First-principles data

RhSr$_{2}$Se$_{3}$F (Pnma)
functional: r²SCAN
net moment: 0.00 μB per atom

HfScMnCu$_{3}$O$_{6}$ (P6$_{3}$22)
functional: r2SCAN+U
energy of formation: -2.32 eV per atom

Ga$_{5}$Ge$_{2}$ (C2/m)
functional: r²SCAN
volume: 20.9 Å³ per atom

Li2Co (R-3m), (11-26) surface
functional: r²SCAN
surface energy: 0.39 J/m²

Ti$_{3}$InN$_{5}$ (Pm)
functional: r²SCAN
volume: 14.0 Å³ per atom

Ti$_{4}$Li$_{6}$Te$_{9}$ (P-3m1)
functional: r²SCAN
volume: 25.8 Å³ per atom

CuYCaO$_{3}$ (P2$_{1}$/m)
functional: r²SCAN
net moment: 0.00 μB per atom

Mn$_{3}$Ti$_{2}$Zr$_{3}$ (Cm)
functional: r²SCAN
volume: 18.1 Å³ per atom